PBEsol predicts that a substitutional yttrium impurity at the zirconium site in orthorhombic ordered Hf₀.₅Zr₀.₅O₂ in Pban (1 out of 4) has a total spin moment per cell of 0.979 μ_B and a largest atomic spin magnetic moment of 0.064 μ_B.